DFT results

P$\bar{6}$m2 tungsten carbide (10$\bar{1}$1) deposited on C2/c yttrium orthosilicate (20$\bar{1}$), lattice match 2 | r²SCAN+rVV10 | minimum atom–atom distance between film and substrate 2.04 Å | dipole potential step across the interface 1.23 eV
P2$_1$3 cobalt monosilicide (110) deposited on F$\bar{4}$3m indium phosphide (110) | r²SCAN+rVV10 | minimum atom–atom distance between film and substrate 2.21 Å | dipole potential step across the interface 0.487 eV
Pm$\bar{3}$m FeCo(110) deposited on P6$_3$/mmc MgMoN$_2$(10$\bar{1}$2) | r²SCAN+rVV10 | minimum atom–atom distance between film and substrate 1.98 Å | dipole potential step across the interface 0.536 eV
P6/mmm BaAg$_5$(11$\bar{2}$1) deposited on Cmcm calcium sulfate (001) | r²SCAN+rVV10 | minimum atom–atom distance between film and substrate 2.78 Å | dipole potential step across the interface 0.112 eV
Fm$\bar{3}$m cobalt disilicide (111) deposited on I$\bar{4}$2d silver gallium sulfide (110) | r²SCAN+rVV10 | minimum atom–atom distance between film and substrate 2.27 Å | dipole potential step across the interface 0.554 eV
Fm-3m LaS(100) on P42/mbc SeO2(100) | r²SCAN+rVV10 | minimum atom–atom distance between film and substrate 2.22 Å | dipole potential step across the interface -3.41 eV
P6$_3$/mmc magnesium(10$\bar{1}$1) deposited on Imma magnesium heptaboride (010) | r²SCAN+rVV10 | minimum atom–atom distance between film and substrate 2.21 Å | dipole potential step across the interface 0.530 eV
Fm$\bar{3}$m silver(111) deposited on Fd$\bar{3}$m magnesium orthogermanate (111) | r²SCAN+rVV10 | minimum atom–atom distance between film and substrate 2.12 Å | dipole potential step across the interface -0.774 eV
P6$_3$/mmc magnesium(10$\bar{1}$1) deposited on Pnma yttrium fluoride (010) | r²SCAN+rVV10 | minimum atom–atom distance between film and substrate 2.06 Å | dipole potential step across the interface 0.954 eV
Fm-3m YH2(111) on P-3m1 PtS2(0001) | r²SCAN+rVV10 | minimum atom–atom distance between film and substrate 2.83 Å | dipole potential step across the interface -2.27 eV
P6/mmm aluminum diboride (10$\bar{1}$2) deposited on I$\bar{4}$2d silver gallium telluride (110) | r²SCAN+rVV10 | minimum atom–atom distance between film and substrate 2.11 Å | dipole potential step across the interface 0.355 eV
I4/mmm Ba$_2$ZrO$_4$(001) deposited on Fd$\bar{3}$m germanium(100) | r²SCAN+rVV10 | minimum atom–atom distance between film and substrate 2.01 Å | dipole potential step across the interface -4.18 eV